DFT results

Calculations on a nearest-neighbor C_i–P_Si pair in 4H-carborundum (P63mc) (4H polytype, charge 0, spin 1/2, on the hexagonal site of Si, about Cs symmetry, nucleus: C with 4 Si at 1.85 to 1.91 Å, 2.67 Å from the atom with the most spin, mean of 2 alike) with HSE06 yield a principal ¹³C hyperfine coupling constant of smallest magnitude of 18.1 MHz, an A(¹³C) principal value (second largest in magnitude) of 18.3 MHz, an A(¹³C) principal value (largest in magnitude) of 25.2 MHz and a core-polarization correction to the ¹³C Fermi-contact hyperfine coupling of -1.65 MHz.